DFT results

RPBE predicts that the (111) surface of tetragonal Ni<sub>2</sub>B (space group I4/mcm) (nonmagnetic calculation) has a surface energy of 2.1 J/m2.
r²SCAN gives the (21-30) surface of hexagonal Zr<sub>2</sub>Ge (space group P-62m) a surface energy of 2.0 J/m2.
r2SCAN+rVV10 gives the (0001) surface of trigonal IrPrBr (space group P-3m1) a surface energy of 0.1 J/m2.
r2SCAN+rVV10 predicts that the (001) surface of tetragonal Cd<sub>5</sub>TeS<sub>4</sub> (space group I-4m2) has a surface energy of 0.6 J/m2.